Formula; Symmetry; Functional; Result
tetragonal Y3Ir2Zn; P4/mmm; r2SCAN meta-GGA; "nearest neighbours (Y–Ir) 2.94 Å; nearest neighbours (Y–Zn) 3.08 Å"
CH5NaO6P2; P21/c; r2SCAN+rVV10; "nearest neighbours (H–O) 1.02 Å; nearest neighbours (H–C) 1.09 Å; nearest neighbours (P–O) 1.50 Å; nearest neighbours (Na–O) 2.29 Å"
In2TeSe; P4mm; r2SCAN+rVV10; "nearest neighbours (In–Se) 2.79 Å; nearest neighbours (In–Te) 3.01 Å"
Tl2TiCl2F4; C2/m; r2SCAN meta-GGA; "nearest neighbours (Ti–F) 1.85 Å; nearest neighbours (Ti–Cl) 2.42 Å; nearest neighbours (Tl–F) 2.94 Å"
Yb2OsB6; Pbam; r2SCAN meta-GGA; "nearest neighbours (B–B) 1.73 Å; nearest neighbours (Os–B) 2.32 Å; nearest neighbours (Yb–B) 2.55 Å"
Li2Tm3Ge3; Cmcm; r2SCAN meta-GGA; "nearest neighbours (Li–Ge) 2.52 Å; nearest neighbours (Tm–Ge) 2.88 Å"
orthorhombic RbCuUTe3; Cmcm; r2SCAN+rVV10; "nearest neighbours (Cu–Te) 2.61 Å; nearest neighbours (U–Te) 3.03 Å; nearest neighbours (Rb–Te) 3.62 Å"
monoclinic K2CeAcSe4; P2/m; r2SCAN+rVV10; "nearest neighbours (Ce–Se) 3.01 Å; nearest neighbours (Ac–Se) 3.10 Å; nearest neighbours (K–Se) 3.30 Å"
NiPd8Au2; P-1; r2SCAN meta-GGA; "nearest neighbours (Pd–Pd) 2.69 Å; nearest neighbours (Ni–Pd) 2.70 Å; nearest neighbours (Pd–Au) 2.75 Å"
Lu3Y5O12; P1; r2SCAN meta-GGA; "nearest neighbours (Lu–O) 2.20 Å; nearest neighbours (Y–O) 2.23 Å"
triclinic TlPb2AlF8; P-1; r2SCAN meta-GGA; "nearest neighbours (Al–F) 1.80 Å; nearest neighbours (Pb–F) 2.30 Å; nearest neighbours (Tl–F) 2.65 Å"
La2PdCu3Sb4; P-4m2; r2SCAN meta-GGA; "nearest neighbours (Cu–Sb) 2.51 Å; nearest neighbours (Pd–Sb) 2.69 Å; nearest neighbours (La–Pd) 3.39 Å"
FrKTe4; P4/mmm; r2SCAN+rVV10; "nearest neighbours (Te–Te) 3.17 Å; nearest neighbours (K–Te) 3.58 Å; nearest neighbours (Fr–Te) 3.93 Å"
NaCo2FeF8; Cmmm; r2SCAN+U; "nearest neighbours (Fe–F) 1.93 Å; nearest neighbours (Co–F) 2.01 Å; nearest neighbours (Na–F) 2.14 Å"
rhombohedral caesium bromate; R3m; r2SCAN meta-GGA; "nearest neighbours (Br–O) 1.66 Å; nearest neighbours (Cs–O) 3.23 Å"
monoclinic Zr4Ti3Co2; C2/m; r2SCAN meta-GGA; "nearest neighbours (Ti–Co) 2.37 Å; nearest neighbours (Zr–Co) 2.54 Å; nearest neighbours (Zr–Ti) 3.03 Å"
Fr2AgSbCl6; Fm-3m; r2SCAN+rVV10; "nearest neighbours (Sb–Cl) 2.65 Å; nearest neighbours (Ag–Cl) 2.68 Å; nearest neighbours (Fr–Cl) 3.77 Å"
tetragonal lithium beryllium phosphate; I-4; r2SCAN meta-GGA; "nearest neighbours (P–O) 1.54 Å; nearest neighbours (Be–O) 1.64 Å; nearest neighbours (Li–O) 2.02 Å"
monoclinic Rb2GeTeSe2; C2/m; r2SCAN+rVV10; "nearest neighbours (Ge–Se) 2.30 Å; nearest neighbours (Ge–Te) 2.53 Å; nearest neighbours (Rb–Se) 3.35 Å"
triclinic C18H22N2O4; P-1; r2SCAN+rVV10; "nearest neighbours (H–O) 1.06 Å; nearest neighbours (C–H) 1.08 Å; nearest neighbours (C–O) 1.22 Å; nearest neighbours (C–N) 1.33 Å; nearest neighbours (C–C) 1.38 Å"
tetragonal Np2AsSe; P4/mmm; r2SCAN meta-GGA; "nearest neighbours (Np–As) 2.96 Å; nearest neighbours (Np–Se) 2.96 Å"
YPt5Sb; P4/mmm; r2SCAN meta-GGA; "nearest neighbours (Pt–Sb) 2.67 Å; nearest neighbours (Pt–Pt) 2.90 Å; nearest neighbours (Y–Pt) 2.90 Å"
YGaGe; Cc; r2SCAN meta-GGA; "nearest neighbours (Ga–Ge) 2.41 Å; nearest neighbours (Y–Ga) 2.97 Å"
monoclinic LiAg4Cl7; Cm; r2SCAN meta-GGA; "nearest neighbours (Li–Cl) 2.43 Å; nearest neighbours (Ag–Cl) 2.51 Å"
tetragonal Sr2MnTiO6; P4/mmm; r2SCAN+U; "nearest neighbours (Mn–O) 1.88 Å; nearest neighbours (Ti–O) 1.93 Å; nearest neighbours (Sr–O) 2.69 Å"
tetragonal CoIrGa2; P4/mmm; r2SCAN meta-GGA; "nearest neighbours (Co–Ga) 2.57 Å; nearest neighbours (Ir–Ga) 2.57 Å"
tetragonal NbV3Mo2; P4/mmm; r2SCAN meta-GGA; "nearest neighbours (V–Mo) 2.62 Å; nearest neighbours (Nb–V) 2.74 Å"
Co2Si; Pnma; r2SCAN meta-GGA; nearest neighbours (Co–Si) 2.27 Å
MnCoPt6; C2/m; r2SCAN meta-GGA; "nearest neighbours (Co–Pt) 2.73 Å; nearest neighbours (Pt–Pt) 2.74 Å; nearest neighbours (Mn–Pt) 2.75 Å"
Ta6NbAl; Pm-3; r2SCAN meta-GGA; "nearest neighbours (Ta–Ta) 2.60 Å; nearest neighbours (Ta–Al) 2.92 Å; nearest neighbours (Ta–Nb) 2.92 Å"
tetragonal Tl3MgCl5; I4/mcm; r2SCAN+rVV10; "nearest neighbours (Mg–Cl) 2.33 Å; nearest neighbours (Tl–Cl) 3.10 Å"
monoclinic Sc6CSe3; P2_1/c; r2SCAN meta-GGA; "nearest neighbours (Sc–C) 2.25 Å; nearest neighbours (Sc–Se) 2.64 Å"